[GGA-PBEsol] AsGa2P [P3m1], +4.5% (0001) biaxial strain (remark: doubtful: the gap is so narrow that the bands may be inverted): directionally averaged hole effective mass (harmonic mean) = 0.188 m_0
[GGA-PBE] Ba2SrZr2SnO9 [P3m1], +1% biaxial strain in the (0001) plane (remark: doubtful): directionally averaged hole effective mass (harmonic mean) = 1.212 m_0
[r²SCAN] zinc-blende GaP [F-43m], +2% uniaxial strain along [110]: directionally averaged hole effective mass (harmonic mean) = 0.230 m_0, strain-induced change in total energy = 3.394 meV per atom, axial stress under uniaxial loading (tensile positive) = 2.837 GPa [lab value: unstrained GaP (F-43m): hole mass = 0.5 m_e (298 K)]
[GLLB-SC] MgHgF4 [Cmmm] (remark: doubtful): directionally averaged hole effective mass (harmonic mean) = 1.421 m_0